Task: estimate the HSE result for V_S^× (3-fold site) in Fe3S8 (R-3) (simulation box of 33 atoms) (remark: doubtful).
Answer: net spin magnetization integrated over the cell 3.997 Bohr magnetons and maximum site-projected spin moment 1.187 Bohr magnetons

Q: What does GGA-PBEsol give for Ga_P^× (site 4 of 7) in Al2Ga4InP7 (R3m) (simulation box of 42 atoms) (remark: doubtful: it relaxed to a cell whose proportions differ from the given one's by over 8%)?
A: The net spin magnetization integrated over the cell is 1 Bohr magnetons and the maximum site-projected spin moment is 0.140 Bohr magnetons.

Task: estimate the mTASK result for Cd substituting for Y in perovskite YGaO3 (Pnma) (1 in 8).
Answer: net spin magnetization integrated over the cell 1 Bohr magnetons and maximum site-projected spin moment 0.332 Bohr magnetons

Q: What does AM05 give for V_Si^× (4-fold site) in HfGeSiN4 (Cm) (simulation box of 28 atoms) (remark: doubtful: the moment doesn't fit the electron count, so bands are partly filled on this k-mesh)?
A: The net spin magnetization integrated over the cell is 3.161 Bohr magnetons and the maximum site-projected spin moment is 0.433 Bohr magnetons.

Task: estimate the DFT-LDA result for V_Ca^× in CaB2S4 (Cc) (simulation box of 42 atoms).
Answer: net spin magnetization integrated over the cell 0.000 Bohr magnetons and maximum site-projected spin moment 0.000 Bohr magnetons

Task: estimate the r²SCAN result for V_Ac^× in AcOCl (P4/nmm) (simulation box of 24 atoms).
Answer: net spin magnetization integrated over the cell 3 Bohr magnetons and maximum site-projected spin moment 0.546 Bohr magnetons

Q: What does BEEF-vdW give for N_O (site 3 of 4) in Ti2ScYO7 (C2) (7.14% N doping)?
A: The net spin magnetization integrated over the cell is 1 Bohr magnetons and the maximum site-projected spin moment is 0.538 Bohr magnetons.

Q: What does r²SCAN give for As_S (site 1 of 3) in CuLaBaS3 (Pnma) (substituted fraction x = 1/24)?
A: The net spin magnetization integrated over the cell is 1 Bohr magnetons and the maximum site-projected spin moment is 0.176 Bohr magnetons.

Q: What does GGA-PBEsol give for a neutral As vacancy in CsNaPtAs2 (C2/c) (30-atom cell) (remark: doubtful)?
A: The net spin magnetization integrated over the cell is 0.299 Bohr magnetons and the maximum site-projected spin moment is 0.032 Bohr magnetons.

Task: estimate the GGA-PBEsol result for V_Sb^× in ordered InP0.75Sb0.25 (R3m) (simulation box of 32 atoms) (remark: doubtful).
Answer: net spin magnetization integrated over the cell 0.481 Bohr magnetons and maximum site-projected spin moment 0.040 Bohr magnetons

Task: estimate the GGA-PBEsol result for a neutral Ta-on-Fe antisite in Ta2Fe6B (Fm-3m) (36-atom cell) (remark: doubtful).
Answer: net spin magnetization integrated over the cell 0.000 Bohr magnetons

Q: What does GGA-PBEsol give for Hf_Lu in M'-TaLuO4 (substituted fraction x = 1/4)?
A: The net spin magnetization integrated over the cell is 0.992 Bohr magnetons.

Q: What does LDA+U give for Ta_W in WCaO4 (C2/c) (substituted fraction x = 1/4)?
A: The net spin magnetization integrated over the cell is 1 Bohr magnetons and the maximum site-projected spin moment is 0.122 Bohr magnetons.

Task: estimate the DFT-LDA result for Lu_W in wolframite-type WMgO4 (substituted fraction x = 1/8).
Answer: net spin magnetization integrated over the cell 3 Bohr magnetons and maximum site-projected spin moment 0.541 Bohr magnetons

Task: estimate the r²SCAN result for Hg_Al in double perovskite NbAlSr2O6 (substituted fraction x = 1/4) (remark: doubtful).
Answer: net spin magnetization integrated over the cell 1 Bohr magnetons and maximum site-projected spin moment 0.271 Bohr magnetons

Q: What does WC give for Al substituting for Mn in Ba2MnS3 (Pnma) (25% Al) (remark: not the ground state; doubtful: the moment doesn't fit the electron count, so bands are partly filled on this k-mesh)?
A: The net spin magnetization integrated over the cell is 14.4 Bohr magnetons and the maximum site-projected spin moment is 4.381 Bohr magnetons.

Task: estimate the r²SCAN+rVV10 result for Hf_Ta in wolframite-type TaScO4 (substituted fraction x = 1/4).
Answer: net spin magnetization integrated over the cell 1 Bohr magnetons and maximum site-projected spin moment 0.159 Bohr magnetons

Task: estimate the GGA-PBEsol result for Sn_V in a sheet of VTe4 (substituted fraction x = 1/4) (remark: doubtful: the moment doesn't fit the electron count, so bands are partly filled on this k-mesh).
Answer: net spin magnetization integrated over the cell 2.049 Bohr magnetons and maximum site-projected spin moment 1.132 Bohr magnetons

Q: What does r²SCAN+D4 give for V_P^× (site 4 of 4) in GaIn2BP4 (Pm) (simulation box of 32 atoms) (remark: doubtful: the moment doesn't fit the electron count, so bands are partly filled on this k-mesh)?
A: The net spin magnetization integrated over the cell is 0.833 Bohr magnetons and the maximum site-projected spin moment is 0.126 Bohr magnetons.

Q: What does r²SCAN+D3(BJ) give for V_Ta^× in Ta2ZnN4 (Fd-3m) (simulation box of 28 atoms) (remark: doubtful: the moment doesn't fit the electron count, so bands are partly filled on this k-mesh)?
A: The net spin magnetization integrated over the cell is 3.209 Bohr magnetons and the maximum site-projected spin moment is 0.530 Bohr magnetons.

Q: What does r²SCAN+rVV10 give for a neutral K vacancy in K2FeC4O4 (Fddd) (44-atom cell)?
A: The net spin magnetization integrated over the cell is 1 Bohr magnetons and the maximum site-projected spin moment is 0.490 Bohr magnetons.

Task: estimate the r²SCAN result for Hg_Al (site 4 of 6) in Al6P3AsSb2 (P3m1) (substituted fraction x = 1/18) (remark: doubtful: the moment doesn't fit the electron count, so bands are partly filled on this k-mesh).
Answer: net spin magnetization integrated over the cell 0.556 Bohr magnetons and maximum site-projected spin moment 0.066 Bohr magnetons

Task: estimate the TASK result for Re_Ca in rocksalt CaO (substituted fraction x = 1/16).
Answer: net spin magnetization integrated over the cell 1 Bohr magnetons and maximum site-projected spin moment 0.968 Bohr magnetons

Q: What does r²SCAN give for V_Ni^× (next to 6 Cu and 6 Ni) in Cu4AgNi3 (Pmm2) (simulation box of 32 atoms) (remark: doubtful)?
A: The net spin magnetization integrated over the cell is 3.922 Bohr magnetons.

Task: estimate the MS2 result for an Au dopant on a Te site (6-fold site) in O9 Te4 (R-3, rhombohedral) (1 in 8).
Answer: net spin magnetization integrated over the cell 1 Bohr magnetons and maximum site-projected spin moment 0.080 Bohr magnetons

Task: estimate the GGA-PBEsol result for Sb substituting for Mn in MnO2 (Fd-3m) (1 in 8) (remark: not the ground state).
Answer: net spin magnetization integrated over the cell 20 Bohr magnetons and maximum site-projected spin moment 2.517 Bohr magnetons

Task: estimate the r²SCAN+rVV10 result for Cl substituting for S (next to 2 Hf and 1 Zr) in a sheet of HfZrTiS6 (5.56% Cl).
Answer: net spin magnetization integrated over the cell 1 Bohr magnetons and maximum site-projected spin moment 0.245 Bohr magnetons

Q: What does r²SCAN+D3(BJ) give for a neutral Zn-on-Te antisite in CaZnTeO5 (C2/c) (32-atom cell) (remark: doubtful: the cell isn't fully relaxed)?
A: The net spin magnetization integrated over the cell is 4 Bohr magnetons and the maximum site-projected spin moment is 0.807 Bohr magnetons.

Task: estimate the GGA-PBEsol result for Ni_Hg in zincblende HgTe (substituted fraction x = 1/16) (remark: doubtful: the moment doesn't fit the electron count, so bands are partly filled on this k-mesh).
Answer: net spin magnetization integrated over the cell 0.963 Bohr magnetons and maximum site-projected spin moment 0.470 Bohr magnetons

Q: What does r²SCAN+D4 give for Se_Cl in InAgCs2Cl6 (I4/mmm) (substituted fraction x = 1/18)?
A: The net spin magnetization integrated over the cell is 1 Bohr magnetons and the maximum site-projected spin moment is 0.555 Bohr magnetons.

Q: What does DFT-LDA give for V_Ag^× in AgSr2LiO4 (P4/mmm) (simulation box of 32 atoms)?
A: The net spin magnetization integrated over the cell is 3 Bohr magnetons and the maximum site-projected spin moment is 0.525 Bohr magnetons.

Q: What does r²SCAN give for V_Tl^× in Tl2ScLiF6 (Fm-3m) (simulation box of 40 atoms) (remark: doubtful)?
A: The net spin magnetization integrated over the cell is 0.408 Bohr magnetons and the maximum site-projected spin moment is 0.071 Bohr magnetons.